DFT results

| compound | case | theory | remark | result |
|---|---|---|---|---|
| amorphous In-Ga-Zn-O (In:Ga:Zn = 2:3:1) | In atom (bonded to 5 O; 3.05 Å from the defect) at an O vacancy with one H 2.9 Å away (charge -1; as H on metal; the missing O was bonded to 1 In and 2 Ga; the metals nearest to the vacant site are Ga at 1.4 Å, Ga at 1.6 Å, In at 2.2 Å, Ga at 2.8 Å and Ga at 3.5 Å) | r2SCAN | not checked against measurements; a learned potential made the glass; metals trap two of the electrons, and in HSE06 such forms are almost never as stable as charge +1; without the cell's charged background, about 0.2 eV higher per unit of positive charge; with the core hole its sign may differ | initial-state chemical shift of the In 1s binding energy from its mean in the defect-free film -0.06 eV; initial-state In 1s core-level binding energy shift relative to the same atom in the defect-free structure -0.32 eV |
| conversion of adsorbed CH$_3$NC(CH$_3$)NC and adsorbed oxygen into adsorbed CH$_2$NC(CH$_3$)NC and adsorbed OH on Co(0001) | - | RPBE//rev-vdW-DF2 | not checked against measurements | reaction energy E$_{rxn}$, non-interacting separate adsorbates 0.67 eV |
| zircon-type hafnium orthosilicate | Ag dopant on a Si site | r2SCAN | the spin is unsure | Ag local moment for q = -2 (PAW sphere) 0.45 Bohr magnetons |
| a-InGaO (In:Ga = 1:1) | In atom (bonded to 6 O at 2.10 to 2.24 Å), defect-free, quenched sample 8 | HSE06 on r2SCAN geometries | such values missed their lab check, which had only other elements; a learned potential made the glass | ¹¹⁵In quadrupole coupling C_Q (eQV_zz/h) -107 MHz |